1. CaAgRhH6 (space group F-43m, No. 216), +1.5% [001] uniaxial strain: DFT (PBEsol) elastic strain energy 0.471 meV atom⁻¹, uniaxial normal stress (compression negative) 1.105 GPa
2. LiNbO3-type MgTiO3 (space group R3c), +1% uniaxial strain along [11-20]: rigid-ion Morse (force field) elastic strain energy 0.862 meV atom⁻¹, uniaxial normal stress (compression negative) 2.719 GPa
3. Cu2Co2PtNi (space group P4/mmm, No. 123), (001) in-plane biaxial strain of +1%: HSE06 hybrid DFT (remark: doubtful) elastic strain energy 0.680 meV atom⁻¹, mean in-plane normal stress in the tension-positive convention 0.730 GPa
4. hexagonal-diamond Ge (space group P63/mmc), +2% uniaxial strain along [1-100], other dimensions held: r2SCAN meta-GGA elastic strain energy 4.079 meV atom⁻¹, uniaxial normal stress (compression negative) 2.836 GPa
5. HfSn3O8 (space group P-4m2, No. 115), -1% [001] uniaxial strain: rMS-RPBEl elastic strain energy 0.692 meV atom⁻¹, uniaxial normal stress (compression negative) -1.353 GPa
6. NaInSe2 (space group P-3m1, No. 164), -3% (0001) biaxial strain, out-of-plane dimension fixed: r2SCAN meta-GGA elastic strain energy 18.32 meV atom⁻¹, mean in-plane normal stress in the tension-positive convention -4.324 GPa
7. MgLiCuSnS4 (space group I-4, No. 82), (001) in-plane biaxial strain of +2%: SevenNet-l3i5 (machine-learned potential) elastic strain energy 2.920 meV atom⁻¹, mean in-plane normal stress in the tension-positive convention 1.055 GPa
8. In2Ga4NP4As (space group P1, No. 1), +1% (100) biaxial strain, out-of-plane dimension fixed: r2SCAN meta-GGA elastic strain energy 2.542 meV atom⁻¹, mean in-plane normal stress in the tension-positive convention 1.938 GPa